When Al on Zr's site in monoclinic ZrO2 (space group P21/c) (charge 0, spin 1/2, about C1 symmetry, nucleus: Zr with 7 O at 2.03 to 2.34 Å, 2.34 Å from the atom with the most spin) is calculated with PBEsol on HSE06 geometries (remark: a lower, rearranged state exists; the isotropic part lacks core polarization), the ⁹¹Zr anisotropic hyperfine coupling constant b (A∥ = a + 2b) is 0.45 MHz.